Computed values

| compound | symmetry | system | theory | remark | result |
|---|---|---|---|---|---|
| Cu (111), bare | - | reaction SiH2I2 → SiH2I* + I* at a full inhibitor layer of aniline (bound by aniline → C6H6N* + ½ H2; 5.4 per nm²), less one molecule per cell,, 1.48 nm² cell, gas at 10 Pa | transition-state theory on optB88-vdW//r2SCAN+rVV10 | not checked against measurements; from a constrained structure, not a true saddle; the product can fall back, so it assumes a further step that takes 1 s; the top may be a constrained point on the way into the layer; with estimated vibrations | log10 of the net rate per site in s⁻¹, ignoring competing reactions (250 °C) -13.3; log10 of the net rate per site in s⁻¹, ignoring competing reactions (400 °C) -13.1; log10 of the net rate per site in s⁻¹, ignoring competing reactions (550 °C) -12.9 |
| H<sub>3</sub>O⁺-assisted cleavage of the Si–N bond of SiF<sub>3</sub>-NHSiH<sub>3</sub> (a Si3N4 model cluster) by HF in water | - | 3 further explicit waters, etchant at 1 mol/L, its parts already together, associative path | r2SCAN-D4/SMD//B3LYP-D4 | this method missed its lab check; rough, as its top isn't a saddle; ωB97M-V's Si-N barriers are far below those from measured etch rates | Gibbs energy barrier at 25 °C (largest rise from the reactants or any minimum reached first, even off the path) 54.9 kJ/mol; log10 of the Eyring rate per bond in s⁻¹ (25 °C, 1 mol/L of preassociated etchant) 3.2 |
| wurtzite GaN with Li on 12.5% of the cation sites and Zr on 25% of the cation sites | - | stress-free, one quasi-random Ga30Zr12Li6N48 cell | r2SCAN+rVV10 | not checked against measurements | electromechanical coupling kt² 21.5 % |
| cyclo[CH<sub>2</sub>CH<sub>2</sub>CHCHCH] adsorbate on C54-structured TiSi<sub>2</sub>(111) with Si termination | - | - | RPBE//rev-vdW-DF2 | the same calculation in rev-vdW-DF2 missed its lab check | formation energy (against CH4(g) and H2(g)) 6.14 eV |
| Cr on W's site in free-standing monolayer 2H-WSe2 | - | - | HSE06 | such sites, shapes and spins missed their lab check | distance from the Cr atom to its nearest neighbour, Se (charge +1) 2.46 Å; Bader charge of the Cr atom (charge +1) 1.07 e; distance from the Cr atom to its nearest neighbour, Se (charge 0) 2.48 Å; Bader charge of the Cr atom (charge 0) 1.07 e; distance from the Cr atom to its nearest neighbour, Se (charge -1) 2.44 Å; Bader charge of the Cr atom (charge -1) 1.10 e |
| gas-phase dissociative ionization e⁻ + Et2S2 → CH3CH2SS + C2H5⁺ + 2 e⁻ | - | parent molecule: diethyl disulfide | ωB97M-V//ωB97X-D3(BJ) | not checked against measurements | thermochemical threshold energy at 0 K 10.47 eV |
| orthorhombic Pd<sub>2</sub>YGe | Pnma, no. 62 | r2SCAN structure, axes c < b < a | LAK + Boltzmann transport with a constant mean free path | not checked against measurements | transverse orbital magnetoresistance Δρ/ρ (averaged over three axes, with field times mean free path at 100 T nm) 2.3 %; transverse orbital magnetoresistance Δρ/ρ (averaged over three axes, with field times mean free path at 1000 T nm) 66 %; longitudinal orbital magnetoresistance Δρ/ρ (averaged over three axes, with field times mean free path at 100 T nm) 0.88 %; longitudinal orbital magnetoresistance Δρ/ρ (averaged over three axes, with field times mean free path at 1000 T nm) 16 % |
| gas-phase reaction TeF → Te + F | - | - | ωB97M(2)//PBE0-D3(BJ) | spin-orbit coupling is treated only roughly | bond dissociation enthalpy at 298 K 343.1 kJ/mol |